Computed values

Within r2SCAN, a Ti4VGe3(101) slab [I4/mcm] is found to have a specific surface energy of 1.88 J/m2.
Within PBEsol+DMFT at 600 K, paramagnetic, ε-Ti2N [P42/mnm] is found to have a DMFT mass enhancement of 1.18, a coefficient of the T-linear electronic heat capacity per formula unit in DMFT of 4.3 mJ/(mol K²), an instantaneous local moment (DFT+DMFT) of 1.561 μB, a long-lived local magnetic moment (DMFT) of 0.06 μB and a paramagnetic DMFT band gap of 0.0 eV.
Rb2AgVS4 [Fddd] was studied in HSE06, where its computed min. direct gap equals 2.48 eV and its computed E_g (with SOC) equals 2.36 eV.
a Cs2TlYBr6(111) slab [Fm-3m] was studied in r2SCAN+rVV10, where its ionisation energy equals 5.65 eV.
Within the RPA on a reaction (on r2SCAN's orbitals), Y2SiSe [I41/amd] is found to have a RPA-calculated energy liberated on incorporation of O2 of 11.54 eV per molecule.
hexagonal LiZnSb was studied in HSE06, where its computed min. direct gap equals 1.06 eV and its computed E_g (with SOC) equals 0.81 eV.
tetragonal SrHfO3 [I4/mcm] was studied in r2SCAN, where its net magnetic moment μ equals 0.00 μB per atom.
Within r2SCAN, Sr2HfRuO6 [P21/c] is found to have a theoretical density of 7.10 g cm⁻³, an energy above the convex hull of competing phases of 7 meV per atom, a crystal binding energy relative to isolated atoms of 6.17 eV atom⁻¹ and an electronic density of states at the Fermi level N(E_F) of 0.23 per eV per atom.